When O vacancy with added N near the amorphous Al2O3/amorphous InGaZn4O7 interface (distance from interface 1 into the amorphous Al2O3: 0.2 Å) is calculated with HSE06 (remark: one site in one model; the defect moves or rebonds away from this site; includes a wider rearrangement of the stack; this method missed its lab check), the defect level (+4/+2) above E_V of a-InGaZn4O7 is 1.10 eV. We ran HISS on oxygen interstitial near the heterointerface of an amorphous HfO2 film on amorphous InGaZn4O7 (d = 2.4 Å from interface 1 into a-HfO2, first shell: 3 Hf / 1 O (charge +2), 4 Hf (charge -2)) (remark: one site in one model; one charge is only metastable; includes a wider rearrangement of the stack; the defect moves or rebonds away from this site; not converged with the cell's size; the same calculation in HSE06 missed its lab check) and found that its defect level (0/-1) above E_V of a-InGaZn4O7 is 3.68 eV.